Calculated properties

formula & space group & system & functional & remark & result \\
\hline
ordered Si$_{0.5}$Ge$_{0.25}$Sn$_{0.25}$ & R$\bar{3}$m & - & hybrid DFT (HSE06) & doubtful & computed electronic band gap 0.4 eV \\
AuNi$_{2}$Pt$_{3}$ & P4/mmm & - & SevenNet-0 (machine-learned potential) & - & lowest zone-centre optic mode frequency (negative when imaginary) 31.10 cm⁻¹ \\
BaMgB2O5 & C2 & (100)-plane biaxial strain: +0.5% & DFT-PBEsol & - & lowest zone-centre optic mode frequency (negative when imaginary) 102.6 cm⁻¹ \\
ordered Zr$_{0.5}$Ti$_{0.5}$Te$_{2}$ & P2/m & at 1.5 GPa & optB88-vdW & - & computed electronic band gap 0.0 eV \\